With r2SCAN, we obtain for a water interstitial (H2O or 2 OH) in amorphous In-Ga-Zn oxide of atomic ratio In:Ga:Zn = 1:1:2 (remark: a learned potential made the glass; not checked against measurements, and a related check on crystals missed) a site-to-site standard deviation beside voids of the dissociated-minus-intact energy (two hydroxyls minus whole molecule) of 0.27 eV.